Simulation summary

Q: What does r2SCAN give for a (10-11) slab of Hf$_{3}$GeC$_{2}$ (#194)?
A: The specific surface energy is 2.25 J m⁻².

Q: What does r2SCAN give for the (001) surface of HfNbB2 (Amm2)?
A: The specific surface energy is 2.58 J m⁻².

Task: estimate the r2SCAN result for a (101) slab of tetragonal TiIr.
Answer: specific surface energy 1.85 J m⁻²

Q: What does r2SCAN give for a (30-31) slab of Fe$_{3}$InGe$_{2}$ (#191)?
A: The specific surface energy is 1.37 J m⁻².

Task: estimate the r2SCAN result for a (10-1) slab of ScTi$_{4}$N$_{6}$ (#12).
Answer: specific surface energy 1.03 J m⁻²

Task: estimate the r2SCAN result for the (11-1) surface of BaAu11Zn (C2/m) (remark: perhaps lowered by a distortion).
Answer: specific surface energy 0.86 J m⁻²

Q: What does r2SCAN give for a (131) slab of Ta$_{2}$VC$_{3}$ (#12)?
A: The specific surface energy is 1.57 J m⁻².

Q: What does r²SCAN+rVV10 give for a (120) slab of La$_{5}$Sn$_{2}$Ge (#55)?
A: The specific surface energy is 1.03 J m⁻².

Task: estimate the r²SCAN+rVV10 result for a (100) slab of CdGaAlTe$_{4}$ (#82).
Answer: specific surface energy 0.51 J m⁻²

Q: What does r2SCAN give for a (010) slab of ScPd$_{3}$Sn (#63)?
A: The specific surface energy is 1.43 J m⁻².

Q: What does RPBE give for the (221) facet of cubic ErPd3S4 (#223)?
A: The specific surface energy is 0.48 J m⁻².

Task: estimate the r2SCAN result for the (331) surface of Mg6Cu16Si7 (Fm-3m).
Answer: specific surface energy 1.27 J m⁻²